{"formula": "Pd7Cu", "sg": "Fm-3m", "xc": "DFT-r2SCAN", "volume [Å³ per atom]": 15}
{"formula": "WAl", "sg": "P4/nmm", "xc": "DFT-HSE06", "lowest optical phonon at the zone centre (negative if imaginary) [cm⁻¹]": 154.0}
{"formula": "RbTaF3", "sg": "Pm-3m", "case": "-1.5% biaxial strain in the (001) plane", "xc": "DFT-PBEsol", "volume [Å³ per atom]": 16}
{"formula": "Mn2CoZn", "sg": "P4mm", "case": "ε_biax = +1.5% in the (100) plane", "xc": "DFT-r2SCAN", "lowest optical phonon at the zone centre (negative if imaginary) [cm⁻¹]": 155.0}